DFT results

We ran TASK on C on O's site with added H near the interface of amorphous HfO2 on amorphous InGa3Zn2O8 (0.1 Å into the amorphous HfO2 from interface 1) (remark: one site in one model; a metastable level in HSE06; the glass itself may hold the carrier; the same calculation in HSE06 missed its lab check) and found that its thermodynamic charge-state transition energy (0/-1) measured from the valence band top of amorphous InGa₃Zn₂O₈ is 2.14 eV.